Calculated properties

Within r2SCAN+rVV10, a cubic LiCl(100)/Ruddlesden-Popper Ba$_{2}$ZrS$_{4}$(001) stack is found to have an interfacial work of separation of 0.403 J m-2, a minimum atom–atom distance between film and substrate of 2.44 Å and an interface dipole Δ of 0.580 eV.